First-principles data

DFT-PBE run on rhombohedral TiSiC₂ (R3m), Nb on the Ti site (Nb_Ti), 1/7 substitution finished: total spin magnetic moment of the cell = 0.950 μ_B, maximum site-projected spin moment = 0.066 μ_B
DFT-HSE06 run on trigonal Cu₂ScGaO₄ (P3̄m1), Ti on the Ga site (Ti_Ga), 1/4 substitution finished: total spin magnetic moment of the cell = 1 μ_B, maximum site-projected spin moment = 0.888 μ_B
DFT-PBEsol run on tetragonal Ti₅SiN₈ (I4̄), neutral N self-interstitial (Nᵢ), cell size N_atoms = 28 (remark: doubtful) finished: total spin magnetic moment of the cell = 0.999 μ_B
PBE+D3(BJ) run on CdI2-type HfSe₂, Ta on the Hf site (Ta_Hf), 1/9 substitution (remark: doubtful) finished: total spin magnetic moment of the cell = 0.321 μ_B, maximum site-projected spin moment = 0.086 μ_B
DFT-PBEsol run on tetragonal Co₂NiAl (I4/mmm), Pt on the Ni site (Pt_Ni), 1/8 substitution (remark: doubtful) finished: total spin magnetic moment of the cell = 20.76 μ_B
DFT-PBEsol run on tetragonal CdHfAs₂O₈ (I4̄m2), Ge on the As site (Ge_As) (site 1 of 2), 1/6 substitution finished: total spin magnetic moment of the cell = 1 μ_B, maximum site-projected spin moment = 0.095 μ_B
DFT-PBE run on GaS, neutral Ga vacancy (V_Ga) in a sheet, cell size N_atoms = 36 finished: total spin magnetic moment of the cell = 1 μ_B, maximum site-projected spin moment = 0.141 μ_B
DFT-PBEsol run on Al5PAs4 (I-4), neutral Al vacancy (next to 4 As), 30-atom cell (remark: doubtful: the moment doesn't fit the electron count, so bands are partly filled on this k-mesh) finished: total spin magnetic moment of the cell = 1.296 μ_B, maximum site-projected spin moment = 0.085 μ_B
LDA+U run on ilmenite-type MgTiO₃, N on the O site (N_O), x_N = 16.7% finished: total spin magnetic moment of the cell = 1 μ_B, maximum site-projected spin moment = 0.557 μ_B
DFT-PBE run on rhombohedral Li₂GeTeO₆ (R3), neutral Ge vacancy (V_Ge), cell size N_atoms = 40 finished: total spin magnetic moment of the cell = 4 μ_B, maximum site-projected spin moment = 0.447 μ_B
DFT-PBE run on orthorhombic GeSi₃O₈ (Cmmm), Sb on the Si site (Sb_Si) (site 1 of 2), 1/6 substitution (remark: doubtful) finished: total spin magnetic moment of the cell = 0.378 μ_B, maximum site-projected spin moment = 0.168 μ_B
DFT-r2SCAN run on InGaAl2O6 (R3), neutral In vacancy, 40-atom cell finished: total spin magnetic moment of the cell = 3 μ_B, maximum site-projected spin moment = 0.526 μ_B